We ran harmonic transition-state theory on RPBE//rev-vdW-DF2 on the reaction HCOOH* → HCO* + OH* on Ru(10-15) precovered with 8.9 O per nm² (1.35 nm² cell) (remark: the barrier may be too high, as the path starts above the reactants' lowest state; the layer rearranges into a higher form than its reference, and a lower one may exist; the search may have missed a lower arrangement of the layer) and found that its log10 of the forward rate coefficient in s⁻¹ at 200 °C is -3.9, its log10 of the forward rate coefficient in s⁻¹ at 300 °C is -1.0 and its log10 of the forward rate coefficient in s⁻¹ at 400 °C is 1.1.

When the reaction IrCp(CO)2* + H* → Ir(CO)2* + CpH* on Ir(211) precovered with 5.5 H per nm² (cell cross-section 1.82 nm^2) is calculated with harmonic transition-state theory on optB88-vdW//rev-vdW-DF2 (remark: the same calculation in rev-vdW-DF2 missed its lab check on clean surfaces' barriers; an adsorbate's ring lies on the surface, and has nearly left its metal; the barrier may be too low, as DFT didn't follow the whole path; only an estimate, as no saddle converged; may be too fast, as any rise to the separated fragments isn't counted), the log10 k_fwd (s⁻¹ per site, unit coverages) at 200 °C is 3.5, the log10 k_fwd (s⁻¹ per site, unit coverages) at 300 °C is 5.3 and the log10 k_fwd (s⁻¹ per site, unit coverages) at 400 °C is 6.6.

We ran harmonic transition-state theory on r2SCAN+rVV10//rev-vdW-DF2 on the reaction CHCHC* → CHC* + CH* on Mo/Si-terminated tetragonal MoSi2(110) (remark: the same calculation in rev-vdW-DF2 missed its lab check on barriers) and found that its log10 of the forward rate coefficient in s⁻¹ at 200 °C is -8.9, its log10 of the forward rate coefficient in s⁻¹ at 300 °C is -4.9, its log10 of the forward rate coefficient in s⁻¹ at 400 °C is -2.2 and its lg(k_rev/s⁻¹) at 300 °C, site-normalised, unit coverages is -5.0.

We ran harmonic transition-state theory on RPBE//rev-vdW-DF2 on the reaction Rh(cod)(Cp)* → Rh(cyclo[CCHCHCHCH])(cod)* + H* on Rh(211) precovered with 1.1 (Cp) per nm² (1.78 nm² cell, cod: 1,5-cyclooctadiene) (remark: an adsorbate's ring lies on the surface, and has nearly left its metal; may be too fast, as any rise to the separated fragments isn't counted; the reactant is unbound in this method, so this means little) and found that its log10 of the forward rate coefficient in s⁻¹ at 200 °C is 10.0, its log10 of the forward rate coefficient in s⁻¹ at 300 °C is 10.6 and its log10 of the forward rate coefficient in s⁻¹ at 400 °C is 11.1.

We ran harmonic transition-state theory on rev-vdW-DF2 on the decomposition of surface-bound Mo(CH2CHCHCH2)3 to surface-bound Mo(CH2CHCHCH2)2(CH2CHCHCH) and H on Mo(110) already carrying 11.4 H adatoms per nm² (cell cross-section 1.75 nm^2) (remark: this method missed its lab check on clean surfaces' barriers; the barrier may be far too high, as the path may not begin at the reactant's lowest pose; may be too fast, as any rise to the separated fragments isn't counted) and found that its log10 of the forward rate coefficient in s⁻¹ at 200 °C is 3.1, its log10 of the forward rate coefficient in s⁻¹ at 300 °C is 4.8, its log10 of the forward rate coefficient in s⁻¹ at 400 °C is 6.1 and its log10 γ (reaction probability per gas-phase collision with the surface, no blocking by the layer, 300 °C) is 0.0.

When breakdown of Al(C2H5)3 already adsorbed on Al/Ru-terminated RuAl(110) into Al(C2H5)2* and C2H5* is calculated with harmonic transition-state theory on RPBE//rev-vdW-DF2, the log10 of the forward rate coefficient in s⁻¹ at 200 °C is 10.0, the log10 of the forward rate coefficient in s⁻¹ at 300 °C is 10.6, the log10 of the forward rate coefficient in s⁻¹ at 400 °C is 11.1, the lg(k_rev/s⁻¹) at 300 °C, site-normalised, unit coverages is 6.2 and the log10 of the reaction probability per gas-surface collision at 300 °C is -4.2.

When the reaction Al(EtCp)Cl2* → AlCl2* + (EtCp)* on Al-terminated NiAl(100) is calculated with harmonic transition-state theory on r2SCAN+rVV10//rev-vdW-DF2 (remark: the same calculation in rev-vdW-DF2 missed its lab check on barriers; an adsorbate's ring lies on the surface, and has nearly left its metal), the log10 of the forward rate coefficient in s⁻¹ at 200 °C is 11.8, the log10 of the forward rate coefficient in s⁻¹ at 300 °C is 11.9 and the log10 of the forward rate coefficient in s⁻¹ at 400 °C is 12.0.

When Si3H8(ads) → SiH3SiHSiH3(ads) + H(ads) on TiSi2(111) (C54 phase, Si termination, F precoverage 15.4 nm⁻²) (cell cross-section 1.36 nm^2) is calculated with harmonic transition-state theory on r2SCAN+rVV10//rev-vdW-DF2 (remark: the same calculation in rev-vdW-DF2 missed its lab check on clean surfaces' barriers; the surface itself rearranges; the layer rearranges into a lower form than its reference; an adsorbed state may be short-lived; it may split as it lands; the layer has a lower arrangement that the search missed; counts from the reactant's rearranged layer; the top may be too high, as its layer is in a higher form than the reactant's; may include a further rebuilding of the surface), the log10 of the forward rate coefficient in s⁻¹ at 200 °C is -15.5, the log10 of the forward rate coefficient in s⁻¹ at 300 °C is -10.7 and the log10 of the forward rate coefficient in s⁻¹ at 400 °C is -7.3.

When the reaction Co(CO)2(NO)* → Co(CO)(NO)* + CO* on Co/Si-terminated CoSi2(110) is calculated with harmonic transition-state theory on r2SCAN+rVV10//rev-vdW-DF2 (remark: the same calculation in rev-vdW-DF2 missed its lab check on barriers; the saddle has no imaginary mode on a rigid slab), the log10 of the forward rate coefficient in s⁻¹ at 200 °C is 12.1, the log10 of the forward rate coefficient in s⁻¹ at 300 °C is 12.1, the log10 of the forward rate coefficient in s⁻¹ at 400 °C is 12.1 and the lg(k_rev/s⁻¹) at 300 °C, site-normalised, unit coverages is 7.2.

When AlH2I* → AlH2* + I* on the Al-terminated Ni2Al3(10-11) surface is calculated with harmonic transition-state theory on RPBE//rev-vdW-DF2, the log10 of the forward rate coefficient in s⁻¹ at 200 °C is 10.1, the log10 of the forward rate coefficient in s⁻¹ at 300 °C is 10.5, the log10 of the forward rate coefficient in s⁻¹ at 400 °C is 10.9, the lg(k_rev/s⁻¹) at 300 °C, site-normalised, unit coverages is 9.1 and the log10 of the reaction probability per gas-surface collision at 300 °C is 0.0.